- reaction Ir(hfac)(CO)2(g) + 5/2 O3(g) → Ir(s) + CF3CHO(g) + 3/2 CF2O(g) + 1/2 CO2(g) + 3 CO(g) + 5/2 O2(g), hfac: hexafluoroacetylacetonate: rev-vdW-DF2 (remark: this method missed its lab check, putting depositions too far uphill) electronic reaction energy ΔEr -5.33 eV, reaction free energy at 200 °C with each gas at 1 bar -9.43 eV, reaction free energy at 300 °C with each gas at 1 bar -10.23 eV, reaction free energy at 400 °C with each gas at 1 bar -11.02 eV
- α-quartz SiO2 in P3221, phosphorus-boron pair (PSi–BSi), total magnetic moment 0 μB for q = 0 and 1 μB for q = -1, metastable configuration at q = 0: DD-r2SCAN (remark: one charge is never the lowest (negative U); from an extrapolated curve; such values missed their lab check) ΔE_rel at q = -1, initial geometry q = 0 4.51 eV, electron–phonon coupling strength (Huang–Rhys factor) in charge state -1, from the geometry of charge state 0 96
- amorphous multicomponent oxide with In, Ga and Zn cations in a mole ratio of 3:2:1, In atom (bonded to 6 O at 2.06 to 2.41 Å) (the higher in coupling of 2 such), quenched structure 4, no defects: r2SCAN with semicore states (remark: such values missed their lab check, which had only other elements; a learned potential made the glass) ¹¹⁵In quadrupolar coupling constant C_Q 250 MHz
- inward transport of sulfur atoms at the (0001)-oriented titanium surface, sulfur coverage 1.9 nm⁻², from the most favorable site on the surface to the most favorable one at most 2.15 Å beneath it: rev-vdW-DF2 (remark: not checked against measurements; magnetic, but relaxed without spin; a whole plane shifted sideways, so it may depend on the slab's size; rough, as the saddle is mainly a motion of other atoms) ZPE correction to the activation energy 0 eV, ν0(300 °C) 2.3e+12 s⁻¹
- zircon-type HfSiO4, yttrium-aluminum pair (YHf–AlSi), charge -1, spin 1/2, about Cs symmetry, nucleus: Al with 4 O at 1.70 to 1.79 Å, part of the defect, 1.79 Å from the atom with the most spin: PBEsol on HSE06 geometries (remark: the sign means little, as η is near 1) ²⁷Al CQ -12.3 MHz
- beta-Si3N4, hafnium-aluminum pair (HfSi–AlSi), charge 0, spin 1/2, about Cs symmetry, nucleus: Si with 4 N at 1.69 to 1.76 Å, 3.63 Å from the atom with the most spin, mean of 2 alike: HSE06 atomic spin population (Voronoi partitioning) 0.000 electrons, integrated d spin density inside the atomic PAW sphere 0.001 electrons
- gaseous Pt(MeCp)Me3, name: trimethyl(methylcyclopentadienyl)platinum: G0W0@ωB97X-D3(BJ)//ωB97X-D3(BJ) (remark: not checked against measurements) ionisation energy of occupied level 7, counted from the highest, degenerate levels grouped 13.1 eV, ionisation energy of occupied level 8, counted from the highest, degenerate levels grouped 13.8 eV, ionisation energy of occupied level 9, counted from the highest, degenerate levels grouped 13.9 eV, ionisation energy of occupied level 10, counted from the highest, degenerate levels grouped 14.1 eV, ionisation energy of occupied level 11, counted from the highest, degenerate levels grouped 14.4 eV, ionisation energy of occupied level 12, counted from the highest, degenerate levels grouped 14.8 eV
- amorphous In-Ga-Zn oxide (In:Ga:Zn = 2:1:3), H atom (neighbours Ga at 1.55 Å (which has 3 O), Zn at 1.98 Å (4 O); nearest O at 2.41 and 2.62 Å) at an O vacancy with one H 2.1 Å away (charge 0; as H on metal; the missing O was bonded to 2 In, 1 Ga and 1 Zn; the metals nearest to the vacant site are In at 1.7 Å, In at 1.8 Å, Ga at 2.5 Å, Zn at 2.6 Å and Zn at 3.2 Å): r2SCAN (remark: a learned potential made the glass; this form is never the stable one in HSE06) s-orbital spin population in the atom's PAW sphere 0.009 electrons
- amorphous indium zinc oxide with an atomic In:Zn ratio of 1:2, O atom (bonded to 1 In and 2 Zn at 1.88 to 2.10 Å), quenched structure 4, no defects: r2SCAN with semicore states (remark: such values missed their lab check; a learned potential made the glass) NQCC C_Q for ¹⁷O 2.93 MHz
- gaseous PtCp2⁺, doublet, cation of: bis(cyclopentadienyl)platinum: ωB97X-D3(BJ) zero-point vibrational energy (ZPVE) 4.587 eV
- amorphous multicomponent oxide with In, Ga and Zn cations in a mole ratio of 3:1:1, O atom (bonded to 2 In and 2 Zn; 2.98 Å from the defect) at interstitial H (charge -1; as H on metal; nearest metals Zn at 1.6 Å, In at 2.3 Å, In at 2.6 Å, Zn at 3.7 Å and Ga at 3.7 Å): LAK on r2SCAN geometries (remark: such values missed their lab check; a learned potential made the glass; usually not the lowest form at this charge; includes a lasting rearrangement of the glass) NQCC C_Q for ¹⁷O 2.58 MHz
- AlN(0001), with NH2 on three in four of the top Al atoms and NH3 on the rest, F atom (in HF; bonded to H; accepting 2 H bonds from N, donating an H bond to N) of reacted ClF3 (split into ClF2 (with no bond to the surface) and F (on H)), coverage 1.00 per nm²: r2SCAN on r2SCAN+rVV10 geometries (remark: the slab has an unscreened polarization field; other products may be lower) F Bader charge (ground state) -0.79 e, final-state Bader charge of F, including the core-hole charge 0.01 e, extra electrons in the adsorbate's Bader volumes with the core hole relative to the ground state (overestimate of charge transfer) 0.26
- amorphous indium zinc oxide with an atomic In:Zn ratio of 1:5, O atom (bonded to 1 In and 3 Zn; 2.57 Å from the defect) at interstitial H (charge +1; as a hydroxyl; nearest metals Zn at 2.4 Å, Zn at 2.6 Å, Zn at 2.6 Å, Zn at 2.8 Å and Zn at 2.9 Å): LAK on r2SCAN geometries (remark: such values missed their lab check; a learned potential made the glass; includes a lasting rearrangement of the glass) NQCC C_Q for ¹⁷O 2.15 MHz
- gaseous NbCl5, name: niobium pentachloride: binary-encounter-Bethe (BEB) theory on G0W0 levels//ωB97X-D3(BJ) (remark: not checked against measurements) total electron impact ionisation cross-section at 100 eV 20.3 Å², total electron impact ionisation cross-section at 200 eV 15.7 Å², total electron impact ionisation cross-section at 500 eV 9.03 Å², total electron impact ionisation cross-section at 1000 eV 5.42 Å²
- S-doped InAlP2 (P4̅m2), 6.25% S_P, 1.4×10²¹ cm⁻³, ordered alloy, periodic dopants in charge state q = 0, undoped lattice parameters from r2SCAN, w/o SOC: HSE06 on r2SCAN geometries (remark: this method missed its lab check) calculated Δ(EC − EV) on doping for the host-like band edges -0.009 eV
- N out-diffusion at the ferromagnetic Ni(111) surface, 2.1 N/nm², subsurface (≤ 2.15 Å deep) → surface, most stable site of each: RPBE + harmonic transition-state theory on rescaled rev-vdW-DF2 geometries and vibrations (remark: the same calculation in rev-vdW-DF2 missed its lab check) log10 k (k in s⁻¹) at 200 °C 7.9, log10 k (k in s⁻¹) at 300 °C 8.8, log10 k (k in s⁻¹) at 400 °C 9.5
- amorphous In-Ga-Zn oxide (In:Ga:Zn = 1:2:1), In atom (with a share of the trapped electrons; neighbours O at 2.12 and 2.40 Å; nearest metal Zn at 3.06 Å; 2.96 Å from the defect) at interstitial H (charge -1; as a hydroxyl; nearest metals Ga at 2.4 Å, Zn at 2.6 Å, In at 3.0 Å, Ga at 3.1 Å and Ga at 3.5 Å): r2SCAN (remark: a learned potential made the glass; it may ionize in a larger cell; metals trap two of the electrons, and in HSE06 such forms are almost never as stable as charge +1) additional s electron count in the atom's sphere compared with its defect-free value 0.35
- [Ru(NO3)(OH)3(H2O)2] in water, octahedral, triplet, ligand bound by 1 O; ligand, in any protonation state: nitrate: B3LYP-D4/C-PCM with no outer waters highest ν_harm 3791 cm⁻¹
- monoclinic Ga2O3, vacancy-sulfur pair (VO–SO), on O bonded to 3 Ga at 1.91 Å on average and O bonded to 4 Ga at 2.01 Å on average, magnetization 1 μB per cell at charge +3 and 0 μB per cell at charge +2: DD-r2SCAN (remark: one charge is never the lowest (negative U); the same atoms are lower as another defect; the pair isn't bound at some charges; such values missed their lab check) luminescence band width at 0 K for capture of an electron by the defect with charge +3 0.62 eV
- TS2 (Si–N hydrolysis by H2O, SiCN model cluster Si(OH)3-N(CH3)SiH3, aqueous phase), 3 further explicit waters, in pure water, associative path; at this point: Si-N breaks and 3 H transfers: B3LYP-D4/C-PCM internuclear distance of the scissile Si–N bond to the leaving group 2.413 Å, absolute value of the imaginary frequency 176 cm⁻¹
- HfO2 (amorphous) on WS2 (monolayer), S atom (bonded to 3 W at 2.36 to 2.37 Å; 3.2 Å from the defect's centre; 1.4 Å into the monolayer WS2 from the other interface) at an S vacancy (charge 0; 1.5 Å into the monolayer WS2 from the interface) in a stack: HSE06 on HSE06+D3(BJ) geometries (remark: one small model of the interface) q_IAO(S) in the ground state -0.14 e
- ZB AlN containing 8.33% indium and 8.33% lanthanum (cation basis), 0 GPa, Al40In4La4N48 quasirandom supercell, single configuration: r2SCAN+rVV10 (remark: not checked against measurements) total energy difference with respect to the wurtzite phase 46.4 meV per formula unit
- am-HfO2 with a surface OH concentration of 6.7 per nm², surface O atom (bonded to 2 Hf, and to N of the adsorbate; 2.2 Å below the adsorbate-free surface's top heavy atom) beside intact adsorbed NH, surface coverage 0.84 nm⁻²: HSE06 ΔSCF on r2SCAN+rVV10 geometries (remark: its lab check passed, but had no case like this; one small patch, and a learned potential made the glass; a bond of the surface opens) BE(O 1s) relative to E_vac of the surface prior to adsorption (single-line experimental calibration) 536.03 eV, O 1s relative binding energy (substrate line set to zero) 1.68 eV
- AlH(CH3)2* dissociating to AlH(CH3)* + CH3* on Al/Ni-terminated NiAl(110) carrying 1.2 preadsorbed iPr-dad per square nanometre, 1.64 nm² cell, iPr-dad: 1,4-diisopropyl-1,4-diazabutadiene: optB88-vdW//rev-vdW-DF2 (remark: the same calculation in rev-vdW-DF2 missed its lab check on clean surfaces' barriers; the clean surface's cell may differ in width) transition-state destabilisation relative to the clean surface, both energies referenced to the gas (positive = less stable) 0.03 eV
- PtAl in P213, self-supporting film (orientation (100), thickness 0.73 nm), Al/Pt-terminated 6-layer film, both faces cut 0.92 Å above the next Al/Pt layer, one-sided ordered O adsorption of 4.2 atoms/nm² on top, at 300 K, current along the less conducting of the in-plane <100> axes, by atomic-sphere projection: r2SCAN fraction of the ballistic conductance carried by layer 6 from the top (Al/Pt) 17.0 %
- the second transition state in the aqueous cleavage of the Si-B bond of SiF3-BH3⁻ (a cluster model of boron-doped silicon) by HF, 3 further explicit waters, etchant at 1 mol/L, associative path; at this point: H transfer: B3LYP-D4/C-PCM internuclear distance of the scissile Si–B bond to the leaving group 1.998 Å, absolute value of the imaginary frequency 546 cm⁻¹
- the reaction AlH(CH3)2* → AlH(CH3)* + CH3* on Al/Rh-terminated RhAl(110) precovered with 15.8 Al per nm², 1.01 nm² cell: optB88-vdW//rev-vdW-DF2 (remark: the same calculation in rev-vdW-DF2 missed its lab check on clean surfaces' barriers; the surface itself rearranges; an adsorbed state may be short-lived) reverse activation energy relative to the separately adsorbed products 0.22 eV
- p(2×2) asymmetric-dimer reconstruction of clean Ge(100), P atom (in Cl2P; bonded to 2 Cl, and to Ge of the surface) of reacted PCl3 (split into Cl2P (on Ge) and Cl (on Ge)), surface coverage 0.78 nm⁻²: HSE06 ΔSCF on r2SCAN+rVV10 geometries (remark: its lab check passed, but had no case like this; other products may be lower; less sure, as electrons probably drifted into a level that the hole pulls down) BE(P 2p3/2) relative to E_vac of the surface prior to adsorption (single-line experimental calibration) 136.18 eV
- reaction TiCp2* + H* → Ti(Cp)* + CpH* on Si-terminated TiSi(210) (axes b < c < a): harmonic transition-state theory on optB88-vdW//rev-vdW-DF2 (remark: the same calculation in rev-vdW-DF2 missed its lab check on barriers; the path may rise further; only an estimate, as no saddle converged) common logarithm of the rate constant of the back reaction in s⁻¹ per site, at 300 °C and unit coverages 4.0
- reaction Hf(cyclo[C(CH2)CHCHCHCH])(MeCp)* → Hf(MeCp)* + cyclo[C(CH2)CHCHCHCH]* on Hf/N-terminated HfN(100): optB88-vdW//rev-vdW-DF2 (remark: this method puts whole depositions too far uphill; an adsorbate's ring lies on the surface, and has nearly left its metal) energy change of the surface reaction, each species adsorbed on its own 0.68 eV
- Ta(110) with adsorbed TaCl5 and no other surface species or termination layer, coverage 0.81 per nm², reacted: split into TaCl3 (on Ta) and 2 × Cl (on Ta), 2 Ta-Cl bonds opened: rev-vdW-DF2 (remark: the same calculation in r2SCAN+rVV10 missed its lab check; other products may be lower) reactive adsorption energy from the gas (negative if exothermic) -5.63 eV
- substrate-free SnO2 film (tetragonal rutile, P42/mnm) with (100) orientation and 6 layers of cations, 2 by 1 cell, each surface having taken up 3 HF for every 30 Å²: one-shot HSE06 on r2SCAN+rVV10 orbitals and geometries (remark: this method missed its lab check; some molecules are loosely bound and turn easily; sensitive to the arrangement of H; the k-mesh can miss a band edge) ionisation potential from the bulk valence band maximum averaged over the two faces 9.65 eV